Computed values

Compound; System; Functional; Remark; Result
reaction MoCp2* + H* → Mo(Cp)* + CpH* on Mo(321); -; harmonic transition-state theory on RPBE//rev-vdW-DF2; "an adsorbate's ring lies on the surface, and has nearly left its metal; the saddle is only one stage's, and another may be higher; the barrier may be far too high, as the path may not begin at the reactant's lowest pose; DFT didn't follow the whole path; the saddle is mainly another motion than the bond's breaking"; "log₁₀(k_1/s⁻¹), forward step, per site with θ = 1 for each adsorbed reactant, T = 200 °C -2.7; log₁₀(k_1/s⁻¹), forward step, per site with θ = 1 for each adsorbed reactant, T = 300 °C 0.0; log₁₀(k_1/s⁻¹), forward step, per site with θ = 1 for each adsorbed reactant, T = 400 °C 2.0"
the reaction Ru(cymene)(tmm)* → Ru(cymene)* + tmm* on Ru(0001) precovered with 10.1 H per nm²; 1.59 nm² cell, cymene: p-cymene, tmm: trimethylenemethane; harmonic transition-state theory on r²SCAN+rVV10//rev-vdW-DF2; "the same calculation in rev-vdW-DF2 missed its lab check on clean surfaces' barriers; the search may have missed a lower arrangement of the layer; the path may rise further; only an estimate, as no saddle converged; may be too fast, as any rise to the separated fragments isn't counted"; "lg(k_fwd/s⁻¹) at 200 °C 9.6; lg(k_fwd/s⁻¹) at 300 °C 10.2; lg(k_fwd/s⁻¹) at 400 °C 10.6"
CHCHCHCHCH* → CHCHCCHCH* + H* on Rh(100); -; harmonic transition-state theory on rev-vdW-DF2; this method missed its lab check on barriers; "lg(k_fwd/s⁻¹) at 200 °C 12.4; lg(k_fwd/s⁻¹) at 300 °C 12.6; lg(k_fwd/s⁻¹) at 400 °C 12.7; log10 of the backward rate constant in site⁻¹ s⁻¹ at 300 °C and unit coverages 7.8"
the reaction Ir(hfac)(CO)2* → Ir(CO)2* + hfac* on Ir(211) precovered with 7.7 CO per nm²; 1.82 nm² cell, hfac: hexafluoroacetylacetonate; harmonic transition-state theory on optB88-vdW//rev-vdW-DF2; "the same calculation in rev-vdW-DF2 missed its lab check on clean surfaces' barriers; it may split as it lands; only an estimate, as no saddle converged; may be too fast, as any rise to the separated fragments isn't counted"; "lg(k_fwd/s⁻¹) at 200 °C 9.0; lg(k_fwd/s⁻¹) at 300 °C 9.8; lg(k_fwd/s⁻¹) at 400 °C 10.4"